Formula	Symmetry	Case	Method	Remark	Result
bare NiO(100)	-	reaction Ni(OCH3)2* + 2 H* (on O) → Ni vacancy holding 2 H + Ni(OCH3)2(g) at a top Ni atom (originally bonded to 5 O), 1.38 nm² cell	RPBE//r2SCAN+rVV10	not checked against measurements; another spin state is close in energy	etch product desorption energy 0.83 eV
reaction Ti(N(CH3)2)3(Cp)* → Ti(cyclo[CCHCHCHCH])(N(CH3)2)3* + H* on Si-terminated C49-TiSi2(021) (axes a < c < b)	-	-	RPBE//rev-vdW-DF2	the reactant is unbound in this method, so this means little	activation barrier relative to the adsorbed reactant 1.49 eV
free-standing rutile (P42/mnm) TiO2(101) slab with 6 cation layers	-	2×1 cell, with 1 × (O replaced by 2 F) on each face per 50 Å² cell	one-shot HSE06 on r2SCAN+rVV10 orbitals and geometries	not checked against measurements; these methods wrongly put other TiO2 phases below rutile	energy relative to the bulk rutile (P42/mnm) phase and free HF and H2O at 0 K 125.1 meV per cation
HfO2/Ge(001) stack	-	Hf atom (bonded to 6 O at 2.01 to 2.34 Å; 5.9 Å into the amorphous HfO2 from the interface) in a stack	HSE06 ΔSCF	atoms' shifts narrowly missed their lab check; one small model of the interface; the frozen core made Hf's shifts 21% too large in test molecules	Hf 4f core-level shift with respect to the mean binding energy in the a-HfO2 interior 0.29 eV
a stack of MoSe2, WSe2 and MoSe2 (bottom to top) in AbA BcB AbA stacking	-	sites lettered from the bottom, anions in capitals, strained to a common lattice	optB86b-vdW	not checked against measurements	lattice constant a 3.293 Å; binding energy per pair of adjacent layers 24.74 meV/Å^2; potential step (top vacuum minus bottom vacuum) 0.0 mV; out-of-plane 2D polarisation (positive upwards) 0.000 pC/m
amorphous InGaZnO4 with 6.9 OH per nm²	-	etch step *Zn + *OH + HI(g) → *Zn-I + H2O(g) (HI turning OH into H2O, with its I going to Zn), 1.16 nm² cell	RPBE//r2SCAN+rVV10	not checked against measurements; no saddle was found; one patch of a glass that a learned potential made; the barrier from the intact adsorbed state is unknown; the surface is metastable, as it has a lower form	overall barrier including desorption (largest rise from any state to a later one) 0.00 eV
the reaction MoOCl* → MoO* + Cl* on Si-terminated tetragonal MoSi2(112)	-	-	RPBE//rev-vdW-DF2	-	activation barrier relative to the adsorbed reactant 0.74 eV
Ag4/Ir(111)	-	unreacted with the surface	r2SCAN+rVV10	this method missed its lab check	energy of the heaped or upright form less the flat-lying form 0.69 eV
orthorhombic Al-Re compound Al6Re	Cmcm	v_Al	DFT-r2SCAN	this method missed its lab check on diffusion in compounds	effective defect formation energy in the stoichiometric compound at 300 °C 1.25 eV
a 2-atom W cluster on TiN(111), with a full layer of F in the places of the next N	-	lowest form found, unreacted with the surface	RPBE	the same calculation in r2SCAN+rVV10 missed its lab check; rests on an intact structure that is metastable against reacting with the surface; a cluster changed between flat and heaped in this method; an idealized termination; the flat form isn't level	energy gain per atom on clustering of isolated adatoms (positive if clustering is favorable) 2.21 eV; E_detach (one atom to an isolated adatom) 4.41 eV; energy per metal atom referenced to the bulk phase of the metal 5.42 eV; energy released per atom on forming the adsorbed cluster from free gas-phase atoms (positive if exothermic) 2.24 eV
Pd/Si-terminated Fe2P-type Pd2Si(0001) with 8.3 O atoms per nm², deposited at random and annealed	-	mean of 2 samples, cut with its top layer 1.75 Å above the next (Pd/Si) layer, termination variant 1, 145 Å² surface cell	r2SCAN + Boltzmann transport	this method missed its lab check on pure metals	drift-momentum loss fraction 1 − p on electron scattering (specular = 0) 0.630; excess resistivity × film thickness per surface, thick-film limit 31.42 μΩ cm nm
bare α-Al2O3(0001)	-	surface O atom (bonded to 2 Al, and to Si of the adsorbate; 0.1 Å above the adsorbate-free surface's top heavy atom; one of 3 alike) beside reacted SiBr4 (split into Br3Si (on Al and O) and Br (on Al)), coverage 0.73 per nm²	r2SCAN+rVV10	other products may be lower	distance from O to its nearest bonded Al neighbour 1.81 Å; longest O–Al bond length 1.94 Å; r(O_surf–Si_ads) 1.76 Å
clean W(110) surface	-	one impact of a neutral 50 eV Ar atom, normally incident, aimed 0.87 Å from a top-layer W atom and 0.84 Å from one 2.1 Å deep, substrate temperature 0 K, depths relative to the highest substrate atom, negative above it	r2SCAN molecular dynamics	one trajectory, not a mean	Ek(slab) after 115.3 fs 7.96 eV; Ek(slab) after 367.3 fs 5.41 eV
organosilicate glass (SiCOH) with CH3/Si = 2/3 (Si27C18O45H54 model)	-	reaction Si-CH3 + H2S → Si-SH + CH4 of one molecule with one Si-CH3 bond, one bond selected for low ETS, r = 1.83 Å, θ(Si–C–X) = 111°/111°/111°, nearest neighbors of attacked Si: 3 O and 1 C, of leaving C: 3 H and 1 Si	rev-vdW-DF2 on r2SCAN+rVV10 geometries	the same calculation in r2SCAN+rVV10 missed its lab check on reaction energies; the glass is a bond-switching model	final-state energy relative to the free reactant molecule and pristine glass (by-product in the gas phase, negative if exoergic) -0.62 eV
a-Ta2O5 with a surface OH coverage of 4.7 per nm²	-	reaction C5H7O2* + H2O → Hacac + OH* at a full inhibitor layer of acetylacetone (enol) (bound by Hacac + OH* → C5H7O2* + H2O; 3.1 per nm²), surface cell area 1.27 nm², p = 10 Pa	transition-state theory on ωB97M-V//r2SCAN+rVV10	r2SCAN+rVV10 missed its lab check on layers' densities and losses; one patch of a glass that a learned potential made; the slab has a lower form; the top comes before the co-reactant splits; with estimated vibrations	Arrhenius parameter Ea for the rate constant from the adsorbed state at 250 °C 0.50 eV; log10 of the forward rate constant from the adsorbed state (s⁻¹) at 250 °C 7.2; log10(k_−1/s⁻¹) for the reverse step at 250 °C 9.2; log10 of the probability of reaction per gas-surface collision at 250 °C -8.5
Si(100)-(2×1):H,OH with one of each on every dimer and all OH along the same edge of the row	-	surface Si atom (bonded to 3 Si, and to Cl of the adsorbate; 1.6 Å below the adsorbate-free surface's top heavy atom) beside reacted SiHCl3 (split into Cl2H2OSi (with OH from the slab, with no bond to the surface) and Cl (on Si)), surface coverage 0.85 nm⁻²	r2SCAN ΔSCF on r2SCAN+rVV10 geometries	its lab check passed, but had no case like this; other products may be lower	EB(Si 2p3/2) (adsorbate-free surface E_vac = 0, calibrated to one experimental line) 104.61 eV; silicon 2p3/2 core-electron binding energy shift (ΔCEBE) from the same level in the substrate 1.04 eV; ΔBE_initial(Si 2p3/2) vs. substrate peak 0.81 eV; core-hole screening contribution to the Si 2p3/2 BE shift relative to the substrate signal 0.23 eV
the reaction CNC(CH2)NC* → CH2CNC* + CN* on Ru(0001) precovered with 3.9 CN per nm²	-	1.02 nm² cell	harmonic transition-state theory on RPBE//rev-vdW-DF2	the layer rearranges into a higher form than its reference, and a lower one may exist	decadic logarithm of the forward rate coefficient in s⁻¹ at 200 °C 2.3; decadic logarithm of the forward rate coefficient in s⁻¹ at 300 °C 4.3; decadic logarithm of the forward rate coefficient in s⁻¹ at 400 °C 5.7; 300 °C reverse rate constant per site at unit coverages, log10(k/s⁻¹) 7.1
cubic cobalt disilicide	Fm-3m	Ti_Si, element-rich limits at μi = μi(pure element) or where a vacancy formation energy reaches zero, other compounds neglected	PBEsol on r2SCAN geometries	not checked against measurements	solution energy of Ti under Co-rich conditions, relative to bulk Ti -0.84 eV; solution energy of Ti under Si-rich conditions, relative to bulk Ti 0.03 eV
m-hafnium oxide	-	nearest-neighbor In_Hf–N_O pair, charge +4, at a 3-fold site of O, C1 symmetry, atom: the defect's N, with 2 O and 2 Hf as neighbours	DFT-r2SCAN	the structure may be metastable in r2SCAN	ωE (stiffest axis, all other atoms clamped) 1054 1/cm; Einstein wavenumber along the intermediate principal axis (all other atoms fixed) 963 1/cm; Einstein wavenumber along the softest principal axis (all other atoms fixed) 462 1/cm
initially clean Ag(111) after adsorption of 4.6 Cl atoms per nm²	-	lateral cell area of 0.86 nm²	RPBE//r2SCAN+rVV10	r2SCAN+rVV10 missed its lab check on level shifts	WF 5.58 eV; modification-induced work function change, ΔΦ 1.32 eV
gaseous CdBr	-	name: cadmium monobromide	binary-encounter-Bethe (BEB) theory on Hartree-Fock orbitals with an ωB97M-V threshold	not checked against measurements	Maxwellian electron-impact ionization rate coefficient at Te = 2 eV 5.2e-16 m³/s; Maxwellian electron-impact ionization rate coefficient at Te = 3 eV 3.4e-15 m³/s; Maxwellian electron-impact ionization rate coefficient at Te = 5 eV 1.8e-14 m³/s; Maxwellian electron-impact ionization rate coefficient at Te = 10 eV 7.5e-14 m³/s
fluorinated monoclinic ZrO2(001) with 7.5 bridging F/nm², after adsorption of 1.9 HF/nm²	-	removal of one surface atom as H2O(g), lateral cell area of 1.07 nm²	HSE06//r2SCAN+rVV10	not checked against measurements; an upper bound	E_removal (easiest site found, any ligands from the surface) 1.45 eV
gaseous TaOCl2	-	name: dichlorooxotantalum	r2SCAN-D4//ωB97X-D3(BJ)	not checked against measurements	VIE 9.18 eV; adiabatic ionization energy 8.64 eV; EA_vert 1.66 eV; AEA 1.70 eV; VDE of the anion 1.79 eV
In-Ga-Zn oxide (amorphous, 3:1:2 metal atomic ratio)	-	O atom (bonded to 1 In, 1 Ga and 1 Zn; 3.04 Å from the defect) at an O vacancy (charge 0; the missing O was bonded to 2 In, 1 Ga and 1 Zn; nearest metals In at 1.5 Å, In at 1.7 Å, Ga at 2.3 Å, Zn at 2.9 Å and Ga at 3.4 Å)	LAK on r2SCAN geometries	such values missed their lab check; a learned potential made the glass; includes a lasting rearrangement of the glass	nuclear quadrupole coupling constant C_Q of ¹⁷O 4.73 MHz
Cl⁻ formation from gaseous CoOCl2 by electron-induced ion-pair dissociation, leaving CoOCl⁺	-	-	CCSD(T)//ωB97X-D3(BJ)	not checked against measurements; some of this molecule's thresholds have a large triples correction; a ground state's spin is unsure; spin-contaminated	thermodynamic threshold (T = 0 K) 9.27 eV
amorphous SiO2 with 4.1 Si-CH3 per nm²	-	F atom (bonded to Si of the surface) of reacted F2 (split into F (on Si) and CH3F (with CH3 from the slab, with no bond to the surface)), coverage 0.69 per nm²	r2SCAN ΔSCF on r2SCAN+rVV10 geometries	its lab check passed, but had no case like this; one small patch, and a learned potential made the glass; other products may be lower	EB(F 1s) (adsorbate-free surface E_vac = 0, calibrated to one experimental line) 691.66 eV
the gas-phase dissociative electron attachment e⁻ + TaCl(NMe2) → TaCl⁻ + NMe2	-	-	CCSD(T)//ωB97X-D3(BJ)	not checked against measurements; a ground state's spin is unsure	thermodynamic threshold (T = 0 K) 3.14 eV
a single Ru adatom on graphene	-	-	r2SCAN+rVV10	-	d(ad–C), shortest, most stable site 2.24 Å; height h at the preferred adsorption site, above the top atom of the clean surface 1.72 Å; net atomic charge from Bader analysis at the most stable site 0.46 e; abs(ms) of the adatom from Hirshfeld partitioning, lowest-energy adsorption site 1.72 μ_B
gas-phase dissociative electron attachment e⁻ + Nb(NtBu)Cl → NbCl⁻ + NtBu	-	-	ωB97M-V//ωB97X-D3(BJ)	not checked against measurements; a ground state's spin is unsure	thermodynamic threshold (T = 0 K) 4.29 eV
O⁻ production by DEA to gas-phase CrO(OH) with Cr(OH) as the neutral fragment	-	-	ωB97M-V//ωB97X-D3(BJ)	not checked against measurements; unsure, as CCSD(T) disagrees	thermodynamic threshold (T = 0 K) 3.62 eV
formation of [Co(H2NSO3)(H2O)5]⁺ from [Co(H2O)6]²⁺ and H2NSO3⁻ with release of H2O in aqueous solution	-	ligand, in any protonation state: sulfamate	PBE0-D3(BJ)/SMD//B3LYP-D4 with 12 explicit outer waters	the same calculation in ωB97M-V/SMD missed its lab check; the method's mean absolute error on like measurements is 2.2 log units	common logarithm of the equilibrium binding constant at 25 °C 4.3
RuAl(110) slab, initially bare, with S surface coverage of 1.0 atoms per square nanometre	-	reaction S(g) → S(surface), lateral cell area of 1.00 nm²	RPBE//r2SCAN+rVV10	r2SCAN+rVV10 missed its lab check; r2SCAN+rVV10's magnetism here may be an artefact	mean ΔE_rxn from zero up to this coverage -4.74 eV